DFT results

transition-state theory on r²SCAN+rVV10 run on clean W(110), trichloro(cyclopentadienyl)hafnium adsorbed on a full inhibitor layer of butanethiol (bound by BuSH → C4H9S* + ½ H2; 6.1 per nm²), 10 Pa gas pressure, 1.48 nm² cell (remark: not checked against measurements; with estimated vibrations) finished: base-10 logarithm of the equilibrium fractional coverage of the intact adsorbate at 250 °C, without reactions = -11.7